{"compound": "MnS2", "space_group": "No. 205", "system": "(001) face, 5.4 Å film", "method": "DFT (PBEsol)", "work function [eV]": 4.78}
{"compound": "fluorite-type PtSn2", "system": "(111) face, 3.8 Å film", "method": "DFT-LDA", "work function [eV]": 4.28}